DFT results

In-Ga-Zn oxide (amorphous, 1:3:2 metal atomic ratio), O atom (bonded to 2 Ga and 1 Zn; 3.42 Å from the defect) at interstitial H (charge -1; as a hydroxyl; nearest metals Zn at 2.4 Å, In at 2.7 Å, Ga at 2.7 Å, Zn at 2.7 Å and In at 2.8 Å); HSE06 on r2SCAN geometries (remark: such values missed their lab check; a learned potential made the glass; metals trap two of the electrons, and in HSE06 such forms are almost never as stable as charge +1; includes a lasting rearrangement of the glass); ¹⁷O C_Q: -5.61 MHz
In-Ga-Zn oxide (amorphous, 2:1:3 metal atomic ratio), O atom (bonded to 3 In and 1 Zn; 3.61 Å from the defect) at interstitial H (charge +1; as a hydroxyl; nearest metals Zn at 2.5 Å, In at 2.7 Å, In at 2.7 Å, In at 2.7 Å and Zn at 2.9 Å); HSE06 on r2SCAN geometries (remark: such values missed their lab check; a learned potential made the glass; includes a lasting rearrangement of the glass); ¹⁷O C_Q: -3.42 MHz
amorphous In-Ga oxide (In:Ga = 3:1), O atom (bonded to 3 In at 2.07 to 2.11 Å), defect-free, quenched sample 4; r2SCAN with semicore states (remark: such values missed their lab check; a learned potential made the glass); ¹⁷O C_Q: 5.36 MHz
In-Ga-Zn oxide (amorphous, 3:2:1 metal atomic ratio), O atom (bonded to 3 In and 1 Ga; 2.77 Å from the defect) at an O vacancy holding one H (charge +1; as H on metal; the missing O was bonded to 3 In and 1 Ga; nearest metals Ga at 2.1 Å, In at 2.2 Å, In at 2.3 Å, In at 2.6 Å and Zn at 3.6 Å); HSE06 on r2SCAN geometries (remark: such values missed their lab check; a learned potential made the glass; the sign means little, as η is near 1); ¹⁷O C_Q: 1.99 MHz
In-Ga-Zn oxide (amorphous, 2:1:2 metal atomic ratio), O atom (bonded to 3 In and 1 Zn at 1.92 to 2.27 Å), defect-free, quenched sample 4; r2SCAN with semicore states (remark: such values missed their lab check; a learned potential made the glass); ¹⁷O C_Q: 1.31 MHz
In-Ga-Zn oxide (amorphous, 3:1:2 metal atomic ratio), O atom (bonded to 2 In and 1 Zn; to 3 In and 1 Zn without the defect; 2.69 Å from the defect) at an O vacancy (charge +2; the missing O was bonded to 1 In, 1 Ga and 2 Zn; nearest metals Ga at 1.9 Å, In at 2.4 Å, Zn at 2.4 Å, Zn at 2.9 Å and Zn at 3.0 Å); LAK on r2SCAN geometries (remark: such values missed their lab check; a learned potential made the glass; includes a lasting rearrangement of the glass); ¹⁷O C_Q: -3.64 MHz
am-InGaZnO4, O atom (bonded to 2 In and 1 Ga; 2.46 Å from the defect) at interstitial H (charge +1; as a hydroxyl; nearest metals Zn at 2.4 Å, Ga at 2.5 Å, In at 2.8 Å, In at 2.9 Å and Zn at 2.9 Å); LAK on r2SCAN geometries (remark: such values missed their lab check; a learned potential made the glass; includes a lasting rearrangement of the glass; the sign means little, as η is near 1); ¹⁷O C_Q: -4.84 MHz
amorphous In-Ga-Zn oxide (In:Ga:Zn = 2:1:1), O atom (bonded to 2 In and 2 Zn; 2.43 Å from the defect) at interstitial H (charge -1; as H on metal; nearest metals Zn at 1.7 Å, Zn at 1.8 Å, In at 2.1 Å, In at 3.1 Å and In at 3.3 Å); DFT-r2SCAN (remark: such values missed their lab check; a learned potential made the glass; usually not the lowest form at this charge); ¹⁷O C_Q: 1.63 MHz; ηQ: 0.26
amorphous In-Ga oxide (In:Ga = 1:5), O atom (bonded to 3 Ga; 3.45 Å from the defect) at interstitial H (charge -1; as H on metal; nearest metals Ga at 1.6 Å, Ga at 2.6 Å, Ga at 3.1 Å, Ga at 3.2 Å and Ga at 3.3 Å); DFT-r2SCAN (remark: such values missed their lab check; a learned potential made the glass; usually not the lowest form at this charge); ¹⁷O C_Q: 5.36 MHz; ηQ: 0.26
In-Ga-Zn oxide (amorphous, 4:2:3 metal atomic ratio), O atom (bonded to 2 In, 1 Ga and 1 Zn; 3.81 Å from the defect) at an O vacancy (charge 0; the missing O was bonded to 3 In and 1 Zn; nearest metals Zn at 1.8 Å, In at 2.1 Å, In at 2.6 Å, In at 2.7 Å and Ga at 3.1 Å); HSE06 on r2SCAN geometries (remark: such values missed their lab check; a learned potential made the glass); ¹⁷O C_Q: 1.64 MHz
am-Ga2O3, O atom (bonded to 3 Ga; 2.51 Å from the defect) at an O vacancy (charge +2; the missing O was bonded to 4 Ga; nearest metals Ga at 2.1 Å, Ga at 2.2 Å, Ga at 2.3 Å, Ga at 2.4 Å and Ga at 3.3 Å); LAK on r2SCAN geometries (remark: such values missed their lab check; a learned potential made the glass); ¹⁷O C_Q: 5.52 MHz
amorphous indium zinc oxide with an atomic In:Zn ratio of 1:1, O atom (bonded to 3 In and 1 Zn; 2.46 Å from the defect) at an O vacancy holding two H (charge 0; as two H on metals; the missing O was bonded to 3 In and 1 Zn; nearest metals Zn at 1.9 Å, In at 2.1 Å, In at 2.2 Å, In at 2.7 Å and Zn at 3.2 Å); HSE06 on r2SCAN geometries (remark: such values missed their lab check; a learned potential made the glass); ¹⁷O C_Q: 1.52 MHz
In-Ga-Zn oxide (amorphous, 3:1:1 metal atomic ratio), O atom (bonded to 3 In and 1 Zn; 3.29 Å from the defect) at an O vacancy holding one H (charge +1; as H on metal; the missing O was bonded to 3 In and 1 Ga; nearest metals Ga at 1.7 Å, In at 2.3 Å, In at 2.6 Å, In at 2.7 Å and In at 3.3 Å); HSE06 on r2SCAN geometries (remark: such values missed their lab check; a learned potential made the glass; the sign means little, as η is near 1); ¹⁷O C_Q: 2.88 MHz
amorphous gallium zinc oxide with an atomic Ga:Zn ratio of 5:1, O atom (bonded to 3 Ga; 3.69 Å from the defect) at an O vacancy (charge +2; the missing O was bonded to 2 Ga and 2 Zn; nearest metals Ga at 2.2 Å, Ga at 2.4 Å, Zn at 2.5 Å, Zn at 2.7 Å and Ga at 3.0 Å); LAK on r2SCAN geometries (remark: such values missed their lab check; a learned potential made the glass; includes a lasting rearrangement of the glass); ¹⁷O C_Q: -4.16 MHz
In-Ga-Zn oxide (amorphous, 1:3:6 metal atomic ratio), O atom (bonded to 1 Ga and 3 Zn; 3.28 Å from the defect) at an O vacancy (charge 0; the missing O was bonded to 4 Zn; nearest metals Zn at 1.6 Å, Zn at 1.7 Å, Zn at 1.8 Å, Zn at 1.9 Å and Zn at 2.7 Å); HSE06 on r2SCAN geometries (remark: such values missed their lab check; a learned potential made the glass); ¹⁷O C_Q: -2.68 MHz
amorphous In-Ga-Zn oxide (In:Ga:Zn = 1:1:2), O atom (bonded to 2 In and 2 Zn; 3.74 Å from the defect) at an O vacancy holding two H (charge 0; as two H on metals; the missing O was bonded to 3 In and 1 Zn; nearest metals In at 2.1 Å, Zn at 2.3 Å, In at 2.5 Å, In at 2.6 Å and Zn at 3.4 Å); LAK on r2SCAN geometries (remark: such values missed their lab check; a learned potential made the glass; includes a lasting rearrangement of the glass); ¹⁷O C_Q: -1.61 MHz